When Fe10CoPd (C2/m, monoclinic) is calculated with PBEsol, the volume per atom is 11.5 A^3/atom.

When Ti5NbCo6 (Immm, orthorhombic) is calculated with r²SCAN+rVV10, the volume per atom is 12.8 A^3/atom.

We ran PBEsol on Ag3Ru4 (R-3m, rhombohedral) (under biaxial strain of +2% in the (0001) plane) and found that its volume per atom is 15.2 A^3/atom.

When Ga7P4Sb3 (R3m, rhombohedral) (under biaxial strain of +0.75% in the (11-20) plane) is calculated with PET-OMat-S (machine-learned potential), the volume per atom is 24.9 A^3/atom.